{"formula": "ScPtIn2", "sg": "C2/m", "case": "point defect Pt_{In}^{0} (4-fold site), 32-atom host supercell", "xc": "r2SCAN", "density of states within about 0.4 eV of the Fermi level [states/eV per atom]": 0.512}